LaCeCuO4 (Cmcm) by MACE-MPA-0 (machine-learned potential) -> bulk modulus 135 GPa